Formula & Space group & Case & Theory & Remark & Result \\
\hline
Hg2SSe & P3m1 & -2.25% biaxial strain in the (0001) plane, other dimensions held & Stillinger-Weber (force field) & without LO-TO splitting & top optical phonon 352 cm⁻¹ \\
orthorhombic zinc metastannate & Pnma, #62 & - & DFT (r2SCAN) & - & energy of formation -1.7 eV per atom \\
antiperovskite Li$_3$OF & - & - & DFT-PBEsol & - & energy of formation -2.1 eV per atom \\
Zr$_4$S$_5$Se$_3$ & - & 2D slab, both in-plane lattice constants changed by +0.8% & GFN1-xTB (tight binding) & doubtful & hole mass (harmonic mean over directions) 0.585 m_e \\